Calculated properties

DFT (r2SCAN) run on zinc-blende GeSi (space group F-43m), Ga on Si's site, ordered model, charge -1 finished: nearest-neighbor Ga–Ge distance (4 Ge atoms) = 2.42 Å, Ga–Ge stretching force constant for the 4 nearest Ge neighbors = 7.0 eV/Å²